DFT results

| formula | symmetry | theory | V/N [Å³ per atom] |
|---|---|---|---|
| NNb2 | P42/mnm, #136 | DFT (LDA) | 13 |